Calculated properties

crystal, symmetry, method, average of the 10 shortest interatomic distances from the Si site [Å]
monoclinic Nb3Si5As, "C2, monoclinic", DFT-r2SCAN, 2.711